DFT results

r²SCAN-L gives GaAl2N2P (P3m1, No. 156) (-0.75% uniaxial strain along [11-20]) an average DOS within approximately ±0.2 eV of the Fermi level of 0.064 states/eV per atom.

DFT-HSE06 predicts that TiBiS2 (P-6m2, No. 187) (on the lattice of TiBiSe2) has an average DOS within approximately ±0.2 eV of the Fermi level of 0.137 states/eV per atom, a spin polarization ratio near the Fermi energy of 13.63 % and a largest atomic spin magnetic moment of 0.820 μ_B.